* C49 titanium disilicide(0 0 1), 5.3 Å film: DFT-LDA surface energy 2.03 J/m2
* pyrite copper disulfide(0 0 1), 8.6 Å film: DFT (PBE) (remark: doubtful: it includes the strain energy of another functional's geometry) surface energy 0.10 J/m2